[PBE+D3(BJ)] PtSn3S5Se3 (Pm): mean electron effective mass = 0.57 m_e